DFT results

DFT-PBEsol run on W₂MoSi₆ (C222), (001)-oriented surface, slab thickness = 6.6 Å finished: mean NN distance = 2.521 angstrom, z_max − z_min of the slab's atomic positions = 4.511 angstrom, shortest interatomic distance = 2.439 angstrom
DFT-PBEsol run on IrPdSi2 (Pmn21), (100) surface, 7.0 Å film finished: mean NN distance = 2.346 angstrom, z_max − z_min of the slab's atomic positions = 5.091 angstrom, shortest interatomic distance = 2.302 angstrom
DFT (LDA) run on YSc₂N₃ (P3̄m1), (101̄0)-oriented surface, slab thickness = 8.4 Å finished: mean NN distance = 2.080 angstrom, z_max − z_min of the slab's atomic positions = 6.909 angstrom, shortest interatomic distance = 1.971 angstrom
DFT-PBEsol run on TiPt₃, (111) slab, thickness ~9 Å, In replacing the outermost Pt atoms finished: mean NN distance = 2.682 angstrom, vertical distance between the top and bottom atoms = 7.706 angstrom, nearest-neighbor distance between a substituted site and the rest of the film = 2.828 angstrom
PBE+D3(BJ) run on 3R-NbSe2 (R3m), sheet, 3 layers finished: mean NN distance = 2.593 angstrom, vertical distance between the top and bottom atoms = 15.86 angstrom, average interlayer spacing = 6.241 angstrom
DFT-PBEsol run on Si3C2Ge (Imm2), (100) surface, 9.4 Å film finished: mean NN distance = 1.957 angstrom, z_max − z_min of the slab's atomic positions = 9.355 angstrom, shortest interatomic distance = 1.802 angstrom
DFT-PBEsol run on AuInTe₂ (P3m1), (112̄0)-oriented surface, slab thickness = 9.1 Å finished: mean NN distance = 2.727 angstrom, z_max − z_min of the slab's atomic positions = 7.944 angstrom, shortest interatomic distance = 2.642 angstrom
DFT-PBEsol run on Ti₂CS MAX phase, (112̄0)-oriented surface, slab thickness = 4.7 Å finished: mean NN distance = 2.147 angstrom, z_max − z_min of the slab's atomic positions = 3.820 angstrom, shortest interatomic distance = 2.026 angstrom
DFT (LDA) run on MgAg (R3̄m), (112̄0)-oriented surface, slab thickness = 6.0 Å finished: mean NN distance = 2.728 angstrom, z_max − z_min of the slab's atomic positions = 4.788 angstrom, shortest interatomic distance = 2.675 angstrom
DFT-PBEsol run on wurtzite AlP (P63mc), (11-20) surface, 3.9 Å film finished: mean NN distance = 2.297 angstrom, z_max − z_min of the slab's atomic positions = 2.281 angstrom, shortest interatomic distance = 2.297 angstrom
DFT-PBE run on CoNiSi₄ (C2/m), (100)-oriented surface, slab thickness = 12.4 Å finished: mean NN distance = 2.303 angstrom, z_max − z_min of the slab's atomic positions = 10.75 angstrom, shortest interatomic distance = 2.274 angstrom
DFT-PBE run on WGeSi (Cmcm), (001) surface, 11.6 Å film finished: mean NN distance = 2.572 angstrom, z_max − z_min of the slab's atomic positions = 9.912 angstrom, shortest interatomic distance = 2.517 angstrom